Computed values

Crystal, Space group, System, Method, Remark, Result
polar orthorhombic (Pca21) ZrO2 with Ca on 3.12% of the cation sites and compensating vacancies on 1.56% of the O sites, -, "clamped to the polar phase's (001) plane at +3% biaxial strain, in its own lowest orientation, one quasi-random Zr31CaO63 cell", HSE06 on r2SCAN+rVV10 geometries, not checked against measurements, film energy relative to the polar orthorhombic phase (Pca2_1) film -25.0 meV per formula unit
TiAl3, I4/mmm, "Ag(Al) defect, most stable of the symmetry-inequivalent sites, chemical-potential limits from the pure elements or the onset of spontaneous vacancies, other compounds neglected", optB86b-vdW on r2SCAN geometries, not checked against measurements, "solution energy of Ag under Ti-rich conditions, relative to bulk Ag 0.44 eV; solution energy of Ag under Al-rich conditions, relative to bulk Ag 0.97 eV"
Co(0001) with adsorbed CH3CH2C, -, -, rev-vdW-DF2, this method missed its lab check, "E_f (vs. CH4(g), H2(g)) 1.85 eV"
Al(CH3CH(CH2)CH3)(Me-amd)(ads) → Al(CH3CH(CH2)CH3)(ads) + Me-amd(ads) on IrAl(110) (Al/Ir termination), -, "Me-amd: N,N'-dimethylacetamidinate", rev-vdW-DF2, -, "Al-N bond length in the transition state (breaking bond) 2.68 angstrom; imaginary frequency of the transition state (magnitude, rigid slab) 148 cm⁻¹; transition-state net Bader charge of the adsorbate 0.49 e; ΔE_ZPE‡ for the forward reaction 0.04 eV"
Si–O scission by HF2⁻(aq) at the Si(OH)2-O linkage of the ring cluster Si(OH)2O(SiH2O)2 representing strained SiO2, -, "plus 3 explicit H2O, etchant conc. 1 M, proceeding associatively", ωB97M-V/SMD//B3LYP-D4, this method missed its lab check, "ΔG‡(25 °C, largest rise from reactants or any earlier minimum) 38.4 kJ mol⁻¹; base-10 logarithm of the per-bond Eyring rate in s⁻¹ at 25 °C and an etchant concentration of 1 mol L⁻¹ 6.1; log_10 of the per-bond second-order Eyring rate constant (M⁻¹ s⁻¹) at 25 °C in the dilute limit 6.1"
Mo, Im-3m, "C atoms dispersed at random in the lattice interstices, 12.0 defects per 100 lattice sites", r2SCAN on PBEsol geometries, -, "electronic density of states at the Fermi energy, N(EF) 0.64 states/(eV atom)"
hydroxylated α-Al2O3(0001) (15.3 bridging OH/nm²), -, "surface O atom (bonded to 2 Al, and to Si of the adsorbate; accepting an H bond from O; 0.2 Å above the adsorbate-free surface's top heavy atom) beside the adsorbed product of the step O-H* + SiMe3Cl → O-SiMe3* + HCl, adsorbate coverage of 0.73 per nm²", HSE06 ΔSCF on r2SCAN+rVV10 geometries, "its lab check passed, but had no case like this; the product may have lower forms", "O 1s core ionization energy (relative to the vacuum level of the surface with no adsorbate, calibrated using one experimental peak) 534.83 eV; ΔBE(O 1s) vs. the substrate peak 0.67 eV"
monoclinic HfO2, P21/c, "Ti(i) defect, charge +1, spin 1/2, about Ci symmetry, nucleus: Ti with 6 O at 2.02 to 2.52 Å and 2 Hf at 2.51 Å, part of the defect and with the most spin", PBEsol on HSE06 geometries, not checked against measurements, ⁴⁷Ti quadrupolar coupling constant 90.1 MHz
clean β-Ga2O3(010) slab, -, "C atom (in C5H7O2; bonded to O and 2 C; one of 2 alike) of reacted acetylacetone (enol) (split into C5H7O2 (on Ga) and H (on O)), adsorbate coverage of 0.73 per nm²", r2SCAN ΔSCF on r2SCAN+rVV10 geometries, "not checked against measurements; the surface is metastable, as it has a lower form; other products may be lower; less sure, as electrons probably drifted into a level that the hole pulls down", "C 1s CLS (ref. C in gas-phase acacH, bonded to O and 2 C, heavy-neighbour distances 1.31, 1.38 and 1.49 Å) 0.42 eV; final-state (screening) part of the C 1s shift (relative to C bonded to O and 2 C in gaseous Hacac, 1.31, 1.38 and 1.49 Å from its heavy neighbours) -1.30 eV"
cubic diamond (C), -, "Zn(C) defect, ground-state configuration in each charge state", HSE06, the spin is unsure, "ε(0/-1) − E_VBM at ΔV/V = -1.5% (hydrostatic) 1.961 eV; ε(0/-1) − E_VBM at ΔV/V = +1.5% (hydrostatic) 1.943 eV; charge transition level ε(0/-1) relative to the VBM at -2% biaxial strain in the (001) plane, most favorable defect orientation 1.934 eV; charge transition level ε(0/-1) relative to the VBM at +2% biaxial strain in the (001) plane, most favorable defect orientation 1.635 eV; ε(0/-1) − E_VBM for the lowest-energy orientation under [110] uniaxial stress at -1% strain 1.867 eV; ε(0/-1) − E_VBM for the lowest-energy orientation under [110] uniaxial stress at +1% strain 1.930 eV"
TaC, Fm-3m, "(110) cleavage, separated between two adjacent mixed Ta–C layers, originally 1.58 Å apart", r2SCAN+rVV10 on r2SCAN geometries, not checked against measurements; may depend on the slab's thickness; r2SCAN probably overstates the clean faces' magnetism, "relaxed W_sep (1×1 cell, total for the two surfaces) 7.62 J m-2"
C at the Σ5 (210)[001] symmetric tilt grain boundary in fcc Rh, -, "interstitial dopant, areal concentration 6.19×10¹⁸ m⁻²", LAK + Landauer transport, the same calculation in r2SCAN missed its lab check on pure metals' clean boundaries, "impurity-induced excess boundary resistance (resistance × area) 0.244 fΩ m²; specific resistance 0.546 fΩ m²; average probability of electron reflection 56.4 %; area-normalised Landauer conductance, G/A 1.034 ×10¹⁵ S/m²"
metathesis reaction TaCl5 + Al(CH3)3 → Ta(CH3)Cl4 + Al(CH3)2Cl in the gas phase, -, -, ωB97X-D3(BJ), -, "length of the newly formed Ta–C bond in the first product 2.13 angstrom; Ta-C Mayer BO (bond formed, product 1) 1.11; Hirshfeld atomic charge of tantalum in product 1 0.63 e; Al-Cl distance (new bond, second product) 2.11 angstrom; Mayer bond order of the new Al-Cl bond in the second product 1.14; Hirshfeld charge on Al in the second product 0.58 e"
SiC, P63mc, "H interstitial at the C-core 30° basal Shockley partial dislocation, 4H polytype, Burgers vector 1/3⟨1-100⟩, line along ⟨11-20⟩, glide plane (0001), core structure: glide set, with its core atoms paired along the line, one defect per 12.3 Å of line", r2SCAN, "this method missed its lab check in Si; the core shifts or is rebuilt, so it depends on the defects' spacing", "defect–dislocation binding energy at midgap EF, q = 0 at the core and q = +1 in the bulk, positive for attraction 2.88 eV; dislocation binding energy of the defect with charge 0, positive if attractive 3.46 eV; dislocation binding energy of the defect with charge -1, positive if attractive 2.95 eV"
amorphous Si40O40N18C10H14 cell representing SiOCN with 11 at.% H, -, "reaction Si-C + H2 → Si-H + H-C of one molecule with one Si-C bond, at one 1.93 Å bond picked as typical, with the attacked Si bonded to 1 O, 1 N and 2 C, and the leaving C to 4 Si at angles of 102°, 107° and 113° to the bond", r2SCAN+rVV10, this method missed its lab check on reaction energies; the glass is a bond-switching model, Gibbs free energy of reaction at 25 °C with each gas at 1 bar 1.76 eV; Gibbs free energy of reaction at 400 °C with each gas at 1 bar 2.28 eV; Gibbs free energy of reaction at 900 °C with each gas at 1 bar 3.00 eV
gas-phase protolysis Co(tmeda)Cl2 + N2H4 → Co(NH2NH)(tmeda)Cl + HCl, -, tmeda: tetramethylethylenediamine, collision-limit rate theory on r2SCAN-D4//ωB97X-D3(BJ), "the same calculation in ωB97M-V missed its lab check on rates; no saddle was found, and the real rate may be far lower", upper bound on log10(k∞/cm³ molecule⁻¹ s⁻¹) at 100 °C -25.9; upper bound on log10(k∞/cm³ molecule⁻¹ s⁻¹) at 200 °C -22.5; upper bound on log10(k∞/cm³ molecule⁻¹ s⁻¹) at 300 °C -20.3; upper bound on log10(k∞/cm³ molecule⁻¹ s⁻¹) at 400 °C -18.7
clean W(110), -, "reaction [S]* + MoO2Cl2 → Cl* + [S]MoO2Cl* at a full inhibitor layer of butanethiol (bound by BuSH → C4H9* + S* + ½ H2; 2.7 per nm²), 1.48 nm² periodic slab model", optB88-vdW//r2SCAN+rVV10, not checked against measurements; the top may be a constrained point on the way into the layer, ETS − E(separated reactants) -0.70 eV
amorphous Ga-Zn oxide (Ga:Zn = 5:1), -, "Ga atom (with a share of the trapped electrons; neighbours O at 1.85 and 1.92 Å; H at 1.63 Å; nearest metal Ga at 2.48 Å; 1.35 Å from the defect) at an O vacancy holding one H (charge -1; as H on metal; the missing O was bonded to 3 Ga; nearest metals Ga at 1.3 Å, Ga at 2.0 Å, Ga at 2.4 Å, Ga at 3.0 Å and Ga at 3.5 Å)", HSE06 on r2SCAN geometries, "such values missed their lab check; a learned potential made the glass; metals trap two of the electrons, and in HSE06 such forms are almost never as stable as charge +1; the sign means little, as η is near 1", ⁷¹Ga quadrupole coupling constant (C_Q) 17.3 MHz; EFG asymmetry parameter η 0.91
Bi_i in amorphous Si3N4, -, "q = +3, midgap Fermi level, mean over the most stable site in each supercell", PBEsol on r2SCAN geometries, not checked against measurements; a learned potential made the glass; the guest binds to a flaw of the glass in some cells, formation energy with μ_Bi = E(bulk Bi) 4.36 eV; incorporation energy relative to an isolated Bi atom 1.46 eV
HfZrO4, Pc, "Co(Hf) defect, M_tot = 5 μ_B at q = 0, M_tot = 4 μ_B at q = -1", DD-r2SCAN, the same atoms are lower as another defect, charge-state transition level (-/0) referenced to the VBM 1.41 eV; charge-state transition level (-/0) under the CBM 4.92 eV
amorphous InGaZnO4 of low density (5.24 g/cm³), -, "Ga atom (bonded to 4 O; 3.48 Å from the defect) at an O vacancy (charge +2; the missing O was bonded to 1 In, 1 Ga and 1 Zn; nearest metals In at 2.2 Å, Zn at 2.7 Å, Ga at 2.8 Å, Zn at 3.0 Å and Zn at 3.2 Å)", r2SCAN, "not checked against measurements; a learned potential made the glass; without the cell's charged background, about 0.2 eV higher per unit of positive charge; with the core hole its sign may differ", "initial-state Ga 1s core-level binding energy shift relative to the Ga average in the defect-free film -0.11 eV; ΔEB(Ga 1s, initial state) with respect to the same site in the defect-free cell 0.18 eV"
gas-phase NH2⁺ formation via e⁻ + GeCl2(NH2) → GeCl2 + NH2⁺ + 2e⁻, -, -, ωB97M-V//ωB97X-D3(BJ), not checked against measurements, thermochemical threshold at 0 K 12.68 eV
wurtzite GaN with Mg on 8.33% of the cation sites and Ti on 8.33% of the cation sites, -, "(0001) film at +2% biaxial strain, one quasi-random Ga40Mg4Ti4N48 cell", LDA, the same calculation in r2SCAN+rVV10 missed its lab check, "electronic dielectric constant in the basal plane 6.12; electronic contribution-only relative permittivity ε∞,33, 3 ∥ c 6.31"
hydrogenated amorphous silicon carbonitride (SiCN:H) with 21% H (modelled as Si46N32C26H28), -, "one H2 molecule, at one cell's bottleneck, in a ring of 9 Si, 4 C and 5 N atoms, centred 1.55 Å from the nearest atom of the undisturbed glass, closest contact H to H 1.71 Å", r2SCAN+rVV10, "the glass is a bond-switching model; for the intact gas, which may also react with the glass", length of the jump through the saddle point 5.6 angstrom; largest shift in position of a glass atom from before to after the hop 0.1 angstrom; Em of that single hop from its higher-energy site (coarser settings) 0.72 eV; activation energy for that single hop out of the deeper well (coarser computational settings) 1.00 eV